[DFT-r2SCAN] Zr3MoAl2N2 (space group P3m1), (11-20) surface, 4.8 Å film: specific surface energy = 1.82 J m⁻²
[DFT-PBEsol] BaSrMg2Bi4 (space group I4mm), (100) surface, 4.6 Å film: specific surface energy = 0.53 J m⁻²
[DFT-PBEsol] ZrFe6Ge6 (space group P6/mmm), (10-11) surface, 3.8 Å film (remark: not the ground state): specific surface energy = 1.67 J m⁻²
[DFT-r2SCAN] CaNi4Si2 (space group I4/mcm), (101) surface, 12.7 Å film: specific surface energy = 1.71 J m⁻²
[DFT-HSE06] La2ZnIn (space group P4/mmm), (110) surface, 5.3 Å film (remark: doubtful: it includes the strain energy of another functional's geometry): specific surface energy = 0.86 J m⁻²
[r²SCAN+SOC] Y2C (space group Fd-3m), (001) surface, 10.2 Å film: specific surface energy = 0.92 J m⁻²
[DFT-HSE06] TaRh6Pt5 (space group Cmmm), (010) surface, 5.8 Å film (remark: doubtful: it includes the strain energy of another functional's geometry): specific surface energy = 2.19 J m⁻²
[PET-MAD-S 1.6 (machine-learned potential)] Al2MoO6 (space group P42/mnm), (001) surface, 17.1 Å film: specific surface energy = 1.57 J m⁻²
[r²SCAN+SOC] KIrSe2 (space group R-3m), (11-20) surface, 5.8 Å film (remark: doubtful: it includes the strain energy of another functional's geometry): specific surface energy = 0.79 J m⁻²
[PET-MAD-S 1.6 (machine-learned potential)] Cs2BiF6 (space group P-3m1), (10-10) surface, 16.8 Å film: specific surface energy = 0.20 J m⁻²
[DFT-r2SCAN] Ga2AlPAs2 (space group Imm2), (010) surface, 5.9 Å film: specific surface energy = 0.88 J m⁻²
[DFT-HSE06] Ru2Ni2Cu3 (space group R3m), (11-20) surface, 6.4 Å film (remark: doubtful: it includes the strain energy of another functional's geometry): specific surface energy = 1.55 J m⁻²
[HISS] Sc5CoNi4 (space group P4/mmm), (110) surface, 4.4 Å film (remark: doubtful: it includes the strain energy of another functional's geometry): specific surface energy = 1.56 J m⁻²
[PET-OMat-S (machine-learned potential)] CaV3O8 (space group C2/m), (110) surface, 4.7 Å film: specific surface energy = 0.38 J m⁻²
[MS-B86bl] TaMoN (space group P4/nmm), (110) surface, 10.8 Å film (remark: doubtful: it includes the strain energy of another functional's geometry): specific surface energy = 2.36 J m⁻²
[PET-MAD-S 1.6 (machine-learned potential)] Zn2SiF8 (space group C2/m), (001) surface, 8.5 Å film: specific surface energy = 0.24 J m⁻²
[HISS] Au3In4Sb2 (space group Immm), (010) surface, 9.4 Å film (remark: doubtful: it includes the strain energy of another functional's geometry): specific surface energy = 0.46 J m⁻²
[HISS] Zr2Ni3Sn2 (space group R3m), (11-20) surface, 8.7 Å film (remark: doubtful: it includes the strain energy of another functional's geometry): specific surface energy = 1.94 J m⁻²
[HSE03] SrMgPtGa2 (space group Imm2), (100) surface, 8.7 Å film (remark: doubtful: it includes the strain energy of another functional's geometry): specific surface energy = 0.94 J m⁻²
[PET-OMAD-S (machine-learned potential)] Rb2N3I (space group P4/mbm), (100) surface, 9.3 Å film: specific surface energy = 0.16 J m⁻²
[DFT-r2SCAN] SrPtGa3 (space group Cmcm), (100) surface, 9.4 Å film: specific surface energy = 1.17 J m⁻²
[PET-OMAD-S (machine-learned potential)] ordered Rb0.5Li0.5Br (space group Immm), (100) surface, 8.5 Å film: specific surface energy = 0.22 J m⁻²
[DFT-PBEsol] SrScPt2Ga2 (space group P-3m1), (10-10) surface, 11.4 Å film: specific surface energy = 1.55 J m⁻²
[DFT-PBEsol] ordered Sr0.8Ca0.2O (space group I4/m), (110) surface, 11.3 Å film: specific surface energy = 0.93 J m⁻²